DFT results

At the DD-PBE0 on HSE06 geometries level, the nitrogen-sulfur pair (NP–SP) in GaP (charge 0, spin 1/2, about Cs symmetry, nucleus: Ga with 1 N at 2.03 Å and 3 P at 2.39 to 2.42 Å, 3.28 Å from the atom with the most spin, mean of 2 alike) (remark: this charge is never the stable one; rough, as it's sensitive to the k-mesh; the isotropic part lacks core polarization) shows a ⁶⁹Ga isotropic hyperfine coupling of 120 MHz and a b(⁶⁹Ga) (axial hf term, A∥ = a + 2b) of 4.15 MHz.
According to DD-PBE0 on HSE06 geometries, the chlorine-lithium pair (ClO–LiGa) in beta-Ga2O3 (#12) (charge 0, spin 1/2, on the Ga site with 4 O at a mean 1.84 Å and the O site with 3 Ga at a mean 1.91 Å, about C1 symmetry, nucleus: Ga with 4 O at 1.82 to 1.89 Å, 1.89 Å from the atom with the most spin) (remark: the isotropic part lacks core polarization) has a ⁶⁹Ga isotropic hyperfine coupling of -76.5 MHz and a b(⁶⁹Ga) (axial hf term, A∥ = a + 2b) of 1.39 MHz.
At the r2SCAN on HSE06 geometries level, the selenium-vacancy pair (SeAs–VGa) in GaAs (charge 0, spin 1, about Cs symmetry, nucleus: Ga with 4 As at 2.44 to 2.47 Å, 2.44 Å from the atom with the most spin, mean of 2 alike) (remark: the ground state is unsure; the isotropic part lacks core polarization; in a test radical the isotropic part was over 25% off the all-electron value) shows a ⁶⁹Ga isotropic hyperfine coupling of -20.4 MHz and a b(⁶⁹Ga) (axial hf term, A∥ = a + 2b) of 1.91 MHz.
At the PBEsol on HSE06 geometries level, Ge on Ga's site next to interstitial F in wurtzite GaN (P63mc) (charge +1, spin 1/2, about C1 symmetry, nucleus: Ga with 4 N at 1.89 to 1.95 Å, 1.89 Å from the atom with the most spin) (remark: this charge is never the stable one; the isotropic part lacks core polarization) shows a ⁶⁹Ga isotropic hyperfine coupling of -88.2 MHz and a b(⁶⁹Ga) (axial hf term, A∥ = a + 2b) of 1.81 MHz.
At the PBEsol on HSE06 geometries level, Ga on Al's site next to Zn on Al's site in α-Al2O3 (R-3c) (charge +1, spin 1, about C1 symmetry, nucleus: Ga with 6 O at 1.88 to 2.08 Å, part of the defect, 4.92 Å from the atom with the most spin) (remark: HSE06, which gave the structure, may spread the hole too far; the isotropic part lacks core polarization) shows a ⁶⁹Ga isotropic hyperfine coupling of -9.90 MHz and a b(⁶⁹Ga) (axial hf term, A∥ = a + 2b) of 0.41 MHz.